Ba2Au2Bi3 (space group C2/m) was studied in r2SCAN+rVV10, where its barium 5p occupation number per atom equals 6.0, its centroid of the occupied Ba 5p PDOS (EF = 0) equals -13.81 eV, its gold 5d occupation number per atom equals 9.8, its centroid of the occupied Au 5d PDOS (EF = 0) equals -4.31 eV, its bismuth 6s occupation number per atom equals 1.9 and its centroid of the occupied Bi 6s PDOS (EF = 0) equals -10.86 eV.
Within r2SCAN+rVV10, Mg3Ga2Se6 (space group R3) is found to have a gallium 4s occupation number per atom of 1.0, a Ga 4s-band center vs. VBM (occupied states) of -7.13 eV, a gallium 4p occupation number per atom of 1.7, a selenium 4p occupation number per atom of 4.9 and a Se 4p-band center vs. VBM (occupied states) of -2.06 eV.